DFT results

crystal & case & method & remark & result \\
\hline
a shorted capacitor of polar (Pca21) Hf0.5Zr0.5O2 (001) between N-ended TiN(111) electrodes & 8 cation planes thick, ordered alloy, rock-salt TiN strained to fit the film, abrupt single-domain model, polarization counted from cubic fluorite, with 1 O removed for each outermost cation at its top interface & r2SCAN+rVV10 & not checked against measurements; an electrode reconstructed & ΔΦ_Bn (mean of top and bottom interfaces, up minus down polarization) -2.32 eV; energy of the up-polarized state relative to the down-polarized state 1.72 J m⁻²; top-electrode voltage needed to cancel the built-in energy bias between the two polarities, to first order -1.41 V \\
Pca2_1 Hf0.5Zr0.5O2(111) ferroelectric capacitor with Ir(111) electrodes under short-circuit boundary conditions & 6 cation planes thick, ordered alloy, fcc Ir strained to fit the film, abrupt single-domain model, polarization counted from cubic fluorite, with 1 O removed for each outermost cation at its top interface & PBEsol on r2SCAN+rVV10 geometries & not checked against measurements & ΔΦ_Bn (mean of top and bottom interfaces, up minus down polarization) -0.21 eV; energy of the up-polarized state relative to the down-polarized state 0.46 J m⁻² \\